Computed values

| compound | space group | system | method | result |
|---|---|---|---|---|
| rutile NbO2 | P42/mnm | - | revTPSS | DOS within ~0.2 eV of EF 0.486 states/eV per atom |
| ordered Ta0.5Nb0.5Mn2 | F-43m, cubic | - | r²SCAN | DOS within ~0.2 eV of EF 0.759 states/eV per atom; spin polarization ratio near the Fermi energy 30.14 %; maximum site-projected spin moment 1.639 Bohr magnetons |
| ordered CoGe0.4Si0.6 | P4/mmm, tetragonal | +2.25% (001) biaxial strain | GGA-PBEsol | a-axis length 2.811 angstrom; unit cell dimension c 14.11 angstrom; mass per unit volume 7.807 g/cm³; mean distance to the closest neighbouring atom 2.407 angstrom; shortest bond length from Si to its first coordination sphere 2.361 angstrom; maximum distance from Si to its first-shell neighbors 2.411 angstrom |
| InScMn2O6 | P-3m1 | -3.6% biaxial strain in the (0001) plane, other dimensions held | GGA-PBEsol | mean distance to the closest neighbouring atom 1.921 angstrom; shortest bond length from O to its first coordination sphere 1.865 angstrom; maximum distance from O to its first-shell neighbors 1.893 angstrom |